Computed values

NbK₂SbO₆ [Fm-3m]
functional: r²SCAN
net magnetic moment μ: 0.00 μ_B/atom

Na₂ZnF₄ (sodium zinc fluoride) [Fd-3m]
functional: r²SCAN
E_f: -2.79 eV/atom